Simulation summary

α-quartz SiO2 (P3221), B on Si's site next to Ge on Si's site, net spin 2 μB at charge +1 and 1 μB at charge 0, in a metastable form at charge 0 by HISS (remark: from an extrapolated curve; such values missed their lab check) => Franck–Condon shift dFC in charge state +1, from the geometry of charge state 0 1.45 eV
α-Al2O3, Ge–vacancy complex (Ge(Al)–V(O)), net spin moment: 0 μB for charge +1, 1 μB for charge 0 by r²SCAN (remark: such values missed their lab check) => Franck–Condon shift dFC in charge state +1, from the geometry of charge state 0 1.28 eV, Huang–Rhys S of the final charge state +1 after a vertical transition at the geometry of charge state 0 19, 1D effective phonon energy ħΩ, charge +1, +1/0 CCD 59 meV, Franck–Condon shift dFC in charge state 0, from the geometry of charge state +1 1.34 eV, Huang–Rhys S of the final charge state 0 after a vertical transition at the geometry of charge state +1 20, 1D effective phonon energy ħΩ, charge 0, +1/0 CCD 59 meV
beta-SiC, W substituting for Si (W(Si)), net spin moment: 0 μB for charge +2, 1 μB for charge +1 by r²SCAN (remark: such values missed their lab check) => Franck–Condon shift dFC in charge state +2, from the geometry of charge state +1 0.30 eV, Huang–Rhys S of the final charge state +2 after a vertical transition at the geometry of charge state +1 3.5, 1D effective phonon energy ħΩ, charge +2, +2/+1 CCD 77 meV, Franck–Condon shift dFC in charge state +1, from the geometry of charge state +2 0.29 eV, Huang–Rhys S of the final charge state +1 after a vertical transition at the geometry of charge state +2 3.5, 1D effective phonon energy ħΩ, charge +1, +2/+1 CCD 76 meV